First-principles data

At the the Bethe-Salpeter equation for an X-ray absorption spectrum (on r2SCAN's bands) level, KBOF3 in P-1, No. 2 shows a cross-section at the first peak of the O K edge by the Bethe-Salpeter equation of 5.82 Mb.
At the the Bethe-Salpeter equation for an X-ray absorption spectrum (on r2SCAN's bands) level, (NO)F·3HF in Cc, No. 9 shows a cross-section at the first peak of the O K edge by the Bethe-Salpeter equation of 9.79 Mb.